First-principles data

gas-phase ion-pair formation e⁻ + YEt2(NH2) → YEt2⁺ + NH2⁻ + e⁻ by B2GP-PLYP-D3(BJ)//ωB97X-D3(BJ) (remark: not checked against measurements) => thermochemical threshold Eth(0 K) 8.75 eV